[PBE+D3(BJ)] TaPtS₄ (tantalum platinum sulfide) [No. 12], at 1 GPa: lattice constant a = 12.31 Å, lattice constant b = 3.476 Å, lattice constant c = 5.947 Å, density = 7.503 g/cm³, mean distance to the nearest neighbour = 2.422 Å, mean distance from the Ta site to its 6 nearest neighbours = 2.457 Å
[GGA-PBE] ordered In₀.₅Al₀.₂₅Ga₀.₂₅P₀.₇₅As₀.₂₅ [No. 25]: lattice constant a = 4.089 Å, lattice constant b = 8.155 Å, lattice constant c = 5.802 Å, density = 4.241 g/cm³, mean distance to the nearest neighbour = 2.459 Å, shortest distance from In to its first shell of neighbours = 2.554 Å